| Crystal | Symmetry | System | Functional | Remark | Result |
|---|---|---|---|---|---|
| HoCrB4 | Pbam | (211) surface, ending in HoCrB4 over HoCrB4 | r2SCAN meta-GGA | - | surface formation energy 2.64 J/m² |
| monoclinic LaAl3O6 | C2/c, No. 15 | (10-1)-oriented surface, terminated by Al over 2 O, from the bulk band edges | r2SCAN meta-GGA | - | electron affinity 2.35 eV |
| Ba3Te2O9 | P63/mmc | La on Ba's site, site 2c at 1/3 2/3 0.25 | r²SCAN with HSE06 band edges | - | no. of unpaired e⁻ (charge +1) 0.00; no. of unpaired e⁻ (charge 0) 1; no. of unpaired e⁻ (charge -1) 0.00 |
| Y(SO4)(OH) | P21/c | (100) surface, ending in OH over O and O, from the bulk band edges | HSE06 hybrid DFT | - | E_vac − E_VBM 8.75 eV |
| tetragonal SrTe3O8 | P4_2/m, No. 84 | nitrogen substitutional on oxygen, site 4j at 0.32 0.95 0 | r²SCAN with HSE06 band edges | further charges may be stable | transition level ε(0/3+) measured from the VBM 1.11 eV; transition level ε(0/3+) measured down from the CBM 2.62 eV; transition level ε(−/0) measured from the VBM 1.38 eV; transition level ε(−/0) measured down from the CBM 2.34 eV |
| BaCaMgAsP | Cmc21 | O on As's site, in the growth that favours it most | r²SCAN+rVV10 with HSE06 band edges | further charges may be stable | E_form (E_F at midgap) 1.83 eV |
| hexagonal Y5Ge3 | P6_3/mcm, No. 193 | (10-11)-oriented surface, terminated by 2 Y over Ge | r2SCAN meta-GGA | - | E_vac − E_F 2.90 eV |
| beta-Si3N4 | - | silicon-on-nitrogen antisite defect paired with a boron substitutional on silicon | HSE06 hybrid DFT | B_Si–Si_N(0) can rearrange into a lower defect; B_Si–Si_N can rearrange into a lower defect | association energy for B(Si)^{-} + Si(N)^{+} → (B(Si)-Si(N))^{0} (energy released on pairing) 1.72 eV |
| trigonal InGeS3 | P-31m, No. 162 | - | r²SCAN+rVV10 | - | shortest Ge–S distance 2.22 angstrom; shortest In–S distance 2.67 angstrom |
| tetragonal LaSbTe | P4/nmm, No. 129 | (100)-oriented surface, terminated by LaSbTe over LaSbTe | r²SCAN+rVV10 | - | isotropic part of the surface stress tensor (positive for tension) 0.5 N/m |
| CdTe0.486S0.514 | F-43m | random alloy | HSE06 hybrid DFT | - | calculated band gap in the presence of spin-orbit coupling 1.39 eV; calculated bandgap bowing coefficient b 1.23 eV; bowing parameter b (with SOC) 1.39 eV |
| tetragonal GeS2 | I-42d, No. 122 | (101)-oriented surface, terminated by half a layer of S over S and Ge, from the bulk band edges | r2SCAN meta-GGA | - | electron affinity 3.72 eV |